{"formula": "W4S3Se5", "sg": "Cm", "case": "Cm order with 40% unlike pairs", "xc": "PBE0@PBE", "theoretical Eg^dir [eV]": 2.506}
{"formula": "Cs₂HF", "sg": "R3̄m", "xc": "HSE06@PBE", "theoretical Eg^dir [eV]": 4.458}
{"formula": "corundum-type Mg₄Ta₂O₉", "sg": "P3̄c1", "case": "+3% biaxial strain parallel to (112̄0), zero out-of-plane strain", "xc": "r2SCAN", "theoretical Eg^dir [eV]": 4.749}
{"formula": "Ga₂Al₃Sb₅", "sg": "Cm", "case": "-3% (001) biaxial strain", "xc": "PBE", "theoretical Eg^dir [eV]": 0.714}